Calculated properties

A surface Co atom (bonded to 9 Co, and to 2 C of the adsorbate; 0.1 Å above the adsorbate-free surface's top heavy atom; one of 2 alike) beside intact adsorbed PhSH on clean Co(0001) (surface coverage 1.19 nm⁻²) was studied in RPBE ΔSCF on r2SCAN+rVV10 geometries (remark: its lab check passed, but had no case like this; its calibration, in a metal, may not carry over; at best metastable, as a reacted form is lower; about the mean of a spin-split line), where its core-level Co 2p3/2 binding energy (from the Fermi level, calibrated to one measured line) equals 778.19 eV.